CsCuK₂S₂ (Pnnm) | r²SCAN+rVV10 shifted to the HSE06 gap | refractive index at long wavelengths: 1.91 | electronic permittivity: 3.64 | refractive index at 589 nm: 1.98 | birefringence at long wavelengths: 0.133 | birefringence at 589 nm: 0.164 | Abbe number: 16
AlCeNi₄ (Cmmm) | r²SCAN | absorption of a small sphere in water (400 to 700 nm): 16 μm²/μm³ | absorption of a small sphere in water (700 to 1350 nm): 3.6 μm²/μm³